Computed values

We ran r2SCAN on the (110) facet of Ti5Se4 (I4/m, #87) (film thickness 20.3 Å) and found that its nearest-neighbor distance averaged over all atoms is 2.589 Å, its slab thickness between the outermost nuclei is 18.18 Å and its shortest nearest-neighbor distance is 2.561 Å. We ran PBEsol on the (010) facet of BiTeS (C2/m, #12) (film thickness 4.3 Å) and found that its nearest-neighbor distance averaged over all atoms is 2.598 Å, its slab thickness between the outermost nuclei is 3.135 Å and its shortest nearest-neighbor distance is 2.519 Å. When the (11-20) facet of Cd2Zn2S3Se (R3m, #160) (film thickness 8.0 Å) is calculated with HSE06, the nearest-neighbor distance averaged over all atoms is 2.384 Å, the slab thickness between the outermost nuclei is 6.626 Å and the shortest nearest-neighbor distance is 2.272 Å. We ran r2SCAN on the (100) facet of ZrNbGa (P4/nmm, #129) (film thickness 3.8 Å) and found that its nearest-neighbor distance averaged over all atoms is 2.689 Å, its slab thickness between the outermost nuclei is 2.152 Å and its shortest nearest-neighbor distance is 2.653 Å. When the (001) facet of YPo (Fm-3m, #225) (film thickness 9.4 Å) is calculated with r2SCAN, the nearest-neighbor distance averaged over all atoms is 3.060 Å, the slab thickness between the outermost nuclei is 6.931 Å and the shortest nearest-neighbor distance is 2.921 Å. We ran PBEsol on a slab model of the (110) surface of Zr3RuO (thickness t ≈ 9 Å (ordered-cell indices), Ti substitution at the outermost Zr sites) and found that its nearest-neighbor distance averaged over all atoms is 2.237 Å, its thickness t measured between outermost atomic centres is 7.844 Å and its nearest-neighbour separation between a substitutional atom and the host film is 1.976 Å. When the (110) facet of ScAgZn2 (F-43m, #216) (film thickness 6.8 Å) is calculated with r2SCAN, the nearest-neighbor distance averaged over all atoms is 2.714 Å, the slab thickness between the outermost nuclei is 4.944 Å and the shortest nearest-neighbor distance is 2.680 Å. When the (010) facet of copper molybdate-III (P-1, #2) (film thickness 14.5 Å) is calculated with HSE06 (remark: not the ground state), the nearest-neighbor distance averaged over all atoms is 1.814 Å, the slab thickness between the outermost nuclei is 14.09 Å and the shortest nearest-neighbor distance is 1.707 Å. We ran HSE06 on the (001) facet of chromium antimony trisulfide (Pnma, #62) (film thickness 6.3 Å) and found that its nearest-neighbor distance averaged over all atoms is 2.412 Å, its slab thickness between the outermost nuclei is 5.613 Å and its shortest nearest-neighbor distance is 2.344 Å. When the (11-20) surface of MgPbSnSe3 (P3m1) (4.1 Å film) is calculated with HSE06, the nearest-neighbor distance averaged over all atoms is 2.674 Å, the slab thickness between the outermost nuclei is 2.124 Å and the shortest nearest-neighbor distance is 2.604 Å. We ran r2SCAN on the (010) surface of VRh5 (Cmmm) (11.2 Å film) and found that its nearest-neighbor distance averaged over all atoms is 2.575 Å, its slab thickness between the outermost nuclei is 9.183 Å and its shortest nearest-neighbor distance is 2.523 Å. We ran HSE06 on the (100) facet of KAg2SbSe4 (I-42m, #121) (film thickness 7.0 Å) (remark: doubtful: the cells may differ in a second way, such as a distortion that only some of them made, so their differences needn't come from the stated change) and found that its nearest-neighbor distance averaged over all atoms is 2.630 Å. We ran r2SCAN on the (110) facet of NiAl5 (P4/mmm, #123) (film thickness 7.9 Å) and found that its nearest-neighbor distance averaged over all atoms is 2.614 Å, its slab thickness between the outermost nuclei is 6.147 Å and its shortest nearest-neighbor distance is 2.365 Å. We ran PBEsol on the (11-20) facet of PbRuTeO6 (P312, #149) (film thickness 5.3 Å) and found that its nearest-neighbor distance averaged over all atoms is 1.877 Å, its slab thickness between the outermost nuclei is 5.236 Å and its shortest nearest-neighbor distance is 1.665 Å. When the (110) facet of MnFeS3 (P2_1/m, #11) (film thickness 11.2 Å) is calculated with PBEsol (remark: doubtful), the nearest-neighbor distance averaged over all atoms is 2.174 Å, the slab thickness between the outermost nuclei is 10.01 Å and the shortest nearest-neighbor distance is 2.042 Å. We ran PBEsol on a (0001) film of Hf2Se (about 12 Å thick, with Ti for the outermost Hf) and found that its nearest-neighbor distance averaged over all atoms is 2.596 Å, its thickness t measured between outermost atomic centres is 9.306 Å and its nearest-neighbour separation between a substitutional atom and the host film is 2.532 Å.